Simulation summary

zinc blende GaAs, complex of a boron atom occupying a gallium lattice site and a gallium vacancy, charge 0, spin 3/2, about Cs symmetry, nucleus: As with 4 Ga at 2.45 to 2.47 Å, 8.35 Å from the atom with the most spin
functional: PBEsol on HSE06 geometries
remark: the ground state is unsure; not a gapped ground state in this method; the isotropic part lacks core polarization; in a test radical the isotropic part was over 25% off the all-electron value
isotropic ⁷⁵As hyperfine coupling a: 9.59 MHz
axial ⁷⁵As hyperfine coupling b (A∥ = a + 2b): 5.21 MHz